DFT results

hybrid DFT (HSE06) run on Ta4Co5 in I4/mmm, (100) surface, 4.0 Å film finished: calculated VBM–CBM gap = 0.00 eV
optB86b-vdW run on Mg1 O4 Ru1 in No. 30, neutral Ru_Mg center, 24 atoms per supercell finished: DOS near E_F (about ±0.4 eV) = 0.658 states/eV per atom
DFT (r2SCAN) run on Al1 C1 N1 Nb1 in No. 156, neutral v_Nb center (next to 4 C), relative to the pure elements, supercell of 36 atoms finished: E_f = 6.17 eV
hybrid DFT (HSE06) run on B1 Ir6 Sc2 in No. 225 finished: calculated VBM–CBM gap = 0.00 eV
DFT (r2SCAN) run on Ca1 Cl6 Sb1 Tl1 in No. 149, (11-20) surface plane, film thickness 10.5 Å finished: ionization potential = 6.91 eV
DFT (LDA) run on Ga2 In1 N6 Sc3 in No. 38, neutral v_Sc center (site 1 of 3), 24 atoms per supercell finished: calculated maximum bandgap in the neighbourhood of the Fermi energy = 1.565 eV, calculated E_gap (HOMO-LUMO) = 0.000 eV
DFT (PBEsol) run on La2NbO5 in I4/m, Fe substituting for Nb, 1 in 4 (remark: doubtful: two programs disagree under PBEsol) finished: substitution energy = 2.64 eV
SevenNet-0 (machine-learned potential) run on Au1 C2 S1 V4 in No. 187 finished: elastic stiffness coefficient c44 = 69.05 GPa, Poisson's ratio from the Hill-averaged bulk and shear moduli = 0.360, polycrystalline longitudinal sound velocity = 5.880 km s⁻¹, transverse wave speed c_T in a polycrystalline solid = 2.748 km s⁻¹, Debye temperature Θ_D from the average sound velocity = 402.2 K
hybrid DFT (HSE06) run on BaRh2Sn in P63/mmc, (10-10) surface, 7.9 Å film finished: calculated VBM–CBM gap = 0.00 eV
DFT (LDA) run on In2 O8 Sn1 Te1 in No. 65, (1 0 0) surface plane, film thickness 10.0 Å (remark: doubtful: it includes the strain energy of another functional's geometry) finished: surface formation energy = 2.16 J m⁻²
mBEEF run on In5AlAs4Sb2 in P1, neutral Cu interstitial, 24-atom cell, from the pure elements (remark: doubtful: it includes the strain energy of another functional's geometry) finished: E_f = 1.35 eV
HSE12s run on Cr1 Fr1 Se2 in No. 160 finished: magnetic moment per atom = 0.75 Bohr magnetons per atom